Calculated properties

* WMo2Se2Te4 (P-6m2): OFR2 (remark: doubtful: it includes the strain energy of another functional's geometry) E_f -0.37 eV per atom
* BaZrIrAl (F4̄3m): rSCAN E_f 0.05 eV per atom
* UNi2Ge2 (I4/mmm): r2SCAN meta-GGA (remark: doubtful) E_f -0.52 eV per atom
* Mg₂PdAl (P6₃/mmc): r2SCAN meta-GGA E_f -0.51 eV per atom
* Ti₄AuTl₃ (P4/mmm): GGA-PBEsol E_f -0.08 eV per atom
* ordered W₀.₅Mo₀.₅Se₂ (Pm): mBEEF (remark: doubtful: it includes the strain energy of another functional's geometry) E_f -0.53 eV per atom
* Ta8Ge (I4/mmm): r²SCAN+rVV10 E_f -0.07 eV per atom
* LaInWO₆ (P312): GGA-PBEsol E_f -2.45 eV per atom
* Ag₃InSb₂ (Cmcm): GGA-PBEsol E_f 0.04 eV per atom
* Mn3CdGe2 (P6/mmm): GGA-PBEsol E_f 0.07 eV per atom
* Ti3Pd4 (I4/mmm): HSE06 hybrid DFT E_f -0.68 eV per atom
* CuRhF6 (P-31c): GGA-PBEsol E_f -1.52 eV per atom